## the reaction PtF6* + Si(CH3)3* → PtF5* + SiF(CH3)3* on Pt(111)
rev-vdW-DF2 results
remark: this method puts whole depositions too far uphill
ΔE of reaction with adsorbates at infinite separation: -1.30 eV

## H loss from adsorbed SiH₄ to give SiH₃* and H* on Mo(110) after preadsorption of 2.3 C5H5 per nm², surface cell area 1.75 nm²
r²SCAN+rVV10//rev-vdW-DF2 results
remark: not checked against measurements; an adsorbed state may be short-lived; it may split as it lands
ΔE of reaction with adsorbates at infinite separation: -0.50 eV

## reaction CH3C(CH2)CH2* → tmm* + H* on Al-terminated Ni2Al3(10-11), tmm: trimethylenemethane
rev-vdW-DF2 results
remark: not checked against measurements
ΔE of reaction with adsorbates at infinite separation: -0.52 eV

## fluorosilicate glass (SiOF) with 7% F (modelled as Si36F8O68), reaction Si-O + H2S → Si-SH + H-O of one molecule with one Si-O bond, at one 1.59 Å bond picked as typical, with the attacked Si bonded to 1 F and 3 O, and the leaving O to 2 Si at an angle of 153° to the bond
r²SCAN+rVV10 results
remark: this method missed its lab check on reaction energies; the glass is a bond-switching model; the attacked bond doesn't fully break
ΔEr with respect to the isolated gas molecule and the empty glass host (exothermic if < 0): 1.31 eV

## amorphous SiO2 with 2.1 OSiMe3 and 2.1 OH per nm², etch step (*O)3Si(OH) + HF(g) + NH3(g) → (*O)2SiF(OH) + *OH + NH3(g) (HF breaking the Si-O back bond, with NH3 as the proton's relay), at the Si that starts bonded to O at 1.60, O at 1.61, O at 1.62 and O at 1.65 Å, whose 1.61 Å bond breaks, 1.45 nm² cell
rev-vdW-DF2//r²SCAN+rVV10 results
remark: not checked against measurements; one patch of a glass that a learned potential made; one site of one small amorphous model
ΔE (separated reactants → separated products): 0.81 eV
E(separated products) − E(separated reactants) at the best site found: -0.94 eV
reaction energy from separated reactants to adsorbed products: 0.21 eV

## CH₃OH* + F* → CH₃O* + HF* on Rh(111) predosed to 9.9 F per nm², surface cell area 1.01 nm²
RPBE//rev-vdW-DF2 results
remark: not checked against measurements; an adsorbed state may be short-lived
ΔE of reaction with adsorbates at infinite separation: -0.36 eV

## the reaction CH3CHCHC* → CH3CCHC* + H* on Sc/Si-terminated ScSi(010) (axes c < a < b)
RPBE//rev-vdW-DF2 results
remark: not checked against measurements
ΔE of reaction with adsorbates at infinite separation: -0.06 eV

## BPSG with an atomic ratio B:P:Si = 3:2:14 (modeled as Si₂₈B₆P₄O₇₅), reaction P-O + CH3OH → P-OCH3 + H-O of one molecule with one P-O bond, one representative 1.57 Å P–O bond in a 123° P–O–Si linkage, with 4 O ligands on the attacked P and 1 P and 1 Si on the leaving O
PBE0-D3(BJ) on r²SCAN+rVV10 geometries results
remark: the same calculation in r2SCAN+rVV10 missed its lab check on reaction energies; the glass is a bond-switching model
ΔEr with respect to the isolated gas molecule and the empty glass host (exothermic if < 0): 0.08 eV

## the reaction AlBr2* → AlBr* + Br* on Al-terminated D023-ZrAl3(110)
RPBE//rev-vdW-DF2 results
remark: this method puts whole depositions too far uphill
ΔE of reaction with adsorbates at infinite separation: -0.01 eV

## Si(111) with one Cl bonded to every outermost Si atom, etch step F(g) → F (on the site's own Si), with none of the surface's bonds parted (the first reaction of F• near the Si-Si back bond of (*Si)3SiCl), 1.15 nm² surface cell
HSE06-D3(BJ)//r²SCAN+rVV10 results
remark: not checked against measurements; its electronic state is in doubt
ΔE from the separated reactants to the product: -2.49 eV

## the reaction HCOOH* → HCOO* + H* on Ru(10-15) precovered with 2.4 Me-amd per nm², 1.69 nm² cell, Me-amd: N,N'-dimethylacetamidinate
optB88-vdW//rev-vdW-DF2 results
remark: not checked against measurements
ΔE of reaction with adsorbates at infinite separation: -1.23 eV

## Cl loss from SiH₃Cl* to give SiH₃* and Cl* on the Si-terminated (110) facet of Mo₃Si already carrying 5.9 I adatoms per nm², surface cell area 1.35 nm²
rev-vdW-DF2 results
remark: not checked against measurements; an adsorbed state may be short-lived
ΔE of reaction with adsorbates at infinite separation: 1.04 eV

## F-terminated β-Ga₂O₃(010) (11.6 F/nm²), ligand transfer F* + SiCl4 → Cl* + SiFCl3, which hands Cl to a top Ga atom (originally bonded to 3 F and 2 O), 1.37 nm² surface cell
r²SCAN+rVV10 results
remark: not checked against measurements; the ligand ends on another atom; the surface is metastable, as it has a lower form
ΔEr from the lowest-energy bound state found to the separated products: 0.78 eV

## the reaction SiCl3CH3* → SiCl2CH3* + Cl* on Si/Ti-terminated Ti5Si3(0001)
optB88-vdW//rev-vdW-DF2 results
remark: not checked against measurements; the program warned about an electronic state
ΔE of reaction with adsorbates at infinite separation: -3.29 eV

## the reaction Zr(CH3)2* + H* → Zr(CH3)* + CH4* on Si-terminated ZrSi2(021) (axes c < a < b)
optB88-vdW//rev-vdW-DF2 results
remark: this method puts whole depositions too far uphill
ΔE of reaction with adsorbates at infinite separation: 0.03 eV

## decomposition of HI* to H* and I* on the (101̄2) surface of NbSi₂, Si-terminated and precovered with 9.8 Si per nm², surface cell area 1.53 nm²
optB88-vdW//rev-vdW-DF2 results
remark: not checked against measurements; an adsorbed state may be short-lived
ΔE of reaction with adsorbates at infinite separation: -1.63 eV